formula, space group, theory, result
rhombohedral CsTlGe2Cl6, #146, r2SCAN+rVV10, density 3.84 g/cm³; energy above competing phases 23 meV/atom; cohesive energy 3.24 eV/atom
Ta4NbC5, P63/mmc, r2SCAN, density 13.08 g/cm³; energy above competing phases 7 meV/atom; cohesive energy 8.31 eV/atom; states at Fermi level 0.35 per eV per atom